Calculated properties

| compound | symmetry | method | remark | lowest optical phonon at the zone centre (negative if imaginary) [cm⁻¹] |
|---|---|---|---|---|
| MnRuP | P6̄2m | PBEsol | not the ground state | 107.9 |
| TaCuSi | P6₃/mmc | PBEsol | - | 117.0 |
| CaPt₂ZnSn | P4/nmm | PBEsol | - | 43.59 |
| SnWSe₄ | P2/m | rVV10 | - | -50.22 |